Computed values

We ran HSE06 on r2SCAN geometries on an O atom (bonded to 3 In and 1 Zn; 2.54 Å from the defect) at an O vacancy (charge 0; the missing O was bonded to 2 In and 2 Zn; nearest metals In at 1.7 Å, Zn at 1.9 Å, In at 2.1 Å, Zn at 2.1 Å and Ga at 3.4 Å) in low-density amorphous structure of InGaZnO4 at 5.24 grams per cubic centimetre (remark: such values missed their lab check; a learned potential made the glass) and found that its C_Q (e²qQ/h) of ¹⁷O is 2.37 MHz.